Calculations on a neutral W vacancy (12-fold site) in a sheet of WSTe (36-atom cell, from the pure elements) with vdW-DF-cx (remark: doubtful: it includes the strain energy of another functional's geometry) yield a ΔEf of 3.66 eV. Calculations on O_i× in In7Y [Fm-3m, cubic] (32 atoms per supercell) with DFT (LDA) yield a mean density of states in a window of roughly ±0.4 eV centred on EF of 0.478 states/eV per atom. With DFT (LDA), we obtain for CMo2N3Ta2 [P3m1, trigonal] a mean density of states in a window of roughly ±0.4 eV centred on EF of 0.321 states/eV per atom. With SCAN, we obtain for V_C× in CN2Nb2W [P-6m2, hexagonal] (24 atoms per supercell) a mean density of states in a window of roughly ±0.4 eV centred on EF of 0.357 states/eV per atom. With optPBE-vdW, we obtain for TaPd [P4/nmm] a mean density of states in a window of roughly ±0.4 eV centred on EF of 0.676 states/eV per atom. With MS-PBEl, we obtain for Ga_Ti in Te4TiZr [P2/m, monoclinic] (1 of 4 replaced) a mean density of states in a window of roughly ±0.4 eV centred on EF of 0.376 states/eV per atom. Calculations on a neutral Cl interstitial in Li2AgMnCl6 [P1] (30-atom cell, from the pure elements) with DFT (r2SCAN) yield a ΔEf of 1.62 eV. With DFT (r2SCAN), we obtain for Al_As× (site 4 of 6) in Al4As3Sb [P3m1, trigonal] (pure-element reservoirs, 64-atom supercell) (remark: doubtful) a ΔEf of 3.71 eV. With DFT-PBEsol, we obtain for the (10-10) surface of Ga3Pd2RhSc3 [P-62m, hexagonal] (film thickness 6.3 Å) an E_vac − EF of 3.77 eV. Calculations on Eu_Ba in Al4Au4Ba3 [I-42m, tetragonal] (1 of 9 replaced) with DFT (r2SCAN) (remark: doubtful: it includes the strain energy of another functional's geometry) yield a substitutional energy of -0.21 eV. With EV93, we obtain for the (110) surface of FeCu8 [I4/mmm] (10.7 Å film) (remark: not the ground state) an E_vac − EF of 3.92 eV. Calculations on Mg_Zn (next to 3 Pd) in Ba4CuPdZn2 [P-6m2, hexagonal] (1 of 8 replaced) with DFT (r2SCAN) yield a substitutional energy of 0.47 eV. Calculations on N_O (4-fold site) in Bi2CaO6Sn [R3, rhombohedral] (1 of 18 replaced) with hybrid DFT (HSE06) (remark: doubtful: the cells may differ in a second way, such as a distortion that only some of them made, so their differences needn't come from the stated change) yield a calculated largest spacing between adjacent energy levels near the Fermi level of 2.136 eV and a calculated gap between the highest occupied and lowest unoccupied levels of 2.136 eV. Calculations on a neutral P vacancy (next to 4 Ga) in Ga3AlP3Sb [R3m] (32-atom cell) with B3PW91 yield a calculated gap between the highest occupied and lowest unoccupied levels of 0.000 eV. With DFT (LDA), we obtain for the (010) surface of CdRb2S4Zn2 [C2/m, monoclinic] (film thickness 7.7 Å) an E_vac − E_CBM of 3.27 eV. Calculations on Cd_Mg× (next to 3 S and 1 Se) in Cd3Mg3S2Se4 [P3m1, trigonal] (pure-element reservoirs, 36-atom supercell) with DFT (r2SCAN) yield a ΔEf of 1.54 eV. With DFT-PBEsol, we obtain for Sr substituting for K (site 2 of 2) in K2InBiCl6 [R3] (1 in 8) a calculated largest spacing between adjacent energy levels near the Fermi level of 2.033 eV and a calculated gap between the highest occupied and lowest unoccupied levels of 0.000 eV. With rVV10, we obtain for a neutral Sn vacancy (site 1 of 3) in HfSn3S8 [Pm] (24-atom cell, from the pure elements) a ΔEf of 3.85 eV. Calculations on Be_Co in B2 CoFe [Pm-3m, cubic] (1 of 16 replaced) with DFT-PBEsol yield a mean density of states in a window of roughly ±0.4 eV centred on EF of 0.902 states/eV per atom, a spin polarization near the Fermi level of -64.73 %, a net magnetic moment of the simulation cell (spin only) of 68.14 Bohr magnetons and a largest single-site spin moment (m_max) of 2.665 Bohr magnetons. With DFT (r2SCAN), we obtain for Y_Yb in Au2Yb [I4/mmm, tetragonal] (1 of 9 replaced) a lattice parameter a of 3.716 Å, a length of lattice vector c of 9.051 Å, an average of the 10 shortest interatomic distances from the doping site of 3.025 Å and a relative change in mean atomic volume of -0.043 %. With SG4, we obtain for In5Ga3Te2Se4S2 [Pm] (remark: doubtful: it includes the strain energy of another functional's geometry) an excess enthalpy over a mechanical mixture of P2/m Ga4TeSe2S and P2/m In4TeSe2S of 10.51 meV per atom. Calculations on the (001) surface of HfNb2Sb [Cmcm, orthorhombic] (film thickness 3.6 Å) with DFT-PBEsol yield a mean density of states in a window of roughly ±0.2 eV centred on EF of 1.235 states/eV per atom. With DFT (r2SCAN), we obtain for CoCu6Al [R-3m] an atomic volume of 11.8 Å³/atom. With PBEsol+D3(BJ), we obtain for CdIn2P4Sn [I-42m, tetragonal] an atomic volume of 24.4 Å³/atom.